Simulation summary

crystal	symmetry	method	result	expt.
Zn2VO(PO4)2	I4cm, No. 108	r²SCAN+U	K0 79 GPa	-
MgSe	Pm-3n, No. 223	DFT-r2SCAN	r2SCAN-calculated ε_inf 3.50	MgSe (rock-salt, Fm-3m): electronic permittivity = 5.95
Mg3NiO4	Pm-3m	r²SCAN+U	net magnetic moment μ 0.00 μ_B/atom	-
Nb3Mn3ZnSi2(11-22) slab	P-62c, No. 190	DFT-r2SCAN	surface energy γ 2.20 J m-2	-
LaMg2H7	P41212	r²SCANh	net magnetic moment μ 0.00 μ_B/atom	-
BaCo4N2	P-1, No. 2	DFT-r2SCAN	mean atomic volume 14.6 Å³ per atom	-
Fe3GaAl	R-3m, No. 166	DFT-r2SCAN	maximum local moment m_max 2.38 μB; μ0M 1.10 T; magnitude of the spin polarisation P at the Fermi energy 22 %; magnetic energy difference ΔE = E_other − EFM (lowest-energy other order) 8 meV per magnetic atom	-
Ni2Fe10O15(SeO3)2	R32, No. 155	r²SCAN+U+rVV10	K0 94 GPa	-
YNiO(BO3)	P1, No. 1	r²SCAN+U	calculated density 4.72 g/cc; formation energy ΔEcp relative to the most competing phases 102 meV/atom	-
Li3CaCuTe3	R3m, No. 160	AFQMC on cohesion (with the RPA's size correction)	AFQMC cohesive energy 3.28 eV per atom; fraction of the cohesive energy due to electron correlation 35 %	-
Ga(HF2)F2	Immm, No. 71	r²SCAN+rVV10	formation energy -2.42 eV per atom	-
Sr2ScGe(001) slab	I4/mmm, No. 139	DFT-r2SCAN	surface energy γ 0.34 J m-2	-
Ti3BO(023) slab	Cmcm, No. 63	DFT-r2SCAN	surface energy γ 2.22 J m-2	-
CuZnV2O6	C2, No. 5	r²SCAN+U	calculated density 4.99 g/cc	-
monoclinic GeAs	-	r²SCAN+rVV10	formation energy -0.06 eV per atom	-
Pt2Au2IrO5	Pm, No. 6	DFT-r2SCAN	computed band-gap energy 0.00 eV	-
Ba2CuZrN3	C2/m, No. 12	DFT-r2SCAN	net magnetic moment μ 0.00 μ_B/atom	-
NiCrF7	I4/m, No. 87	r²SCAN+U+rVV10	calculated density 3.89 g/cc; electronic DOS g(EF) 0.268 per eV per atom	-
Ca2YP	P4/nmm, No. 129	r²SCAN+rVV10	mean atomic volume 33.1 Å³ per atom	-
CsCl-type MnNi	-	DFT-r2SCAN	net magnetic moment μ 2.40 μ_B/atom	-
CoGa2Se3	P-3m1, No. 164	r²SCAN+rVV10	net magnetic moment μ 0.00 μ_B/atom	-
MoF4	I4/m, No. 87	harmonic phonons (r²SCAN+U+rVV10, with PBEsol+U's Born charges)	softest zone-centre optic mode frequency (r²SCAN+U, negative when imaginary) 64 cm-1; max. phonon frequency at q = 0 (r2SCAN+U, without NAC) 728 cm-1; lowest phonon frequency at cell-doubling wave vectors (r2SCAN+U, negative if imaginary) 37 cm-1; r2SCAN+U most negative phonon frequency (0 if no imaginary modes) 0 cm-1; maximum phonon frequency (r2SCAN+U) 744 cm-1; mean phonon wavenumber at the r²SCAN+U level 298 cm-1	-
Au2AgPb	Fm-3m, No. 225	r²SCAN+rVV10	mean atomic volume 20.0 Å³ per atom	-
ScSbS3	P2_1/m, No. 11	r²SCAN+rVV10	formation energy -1.23 eV per atom	-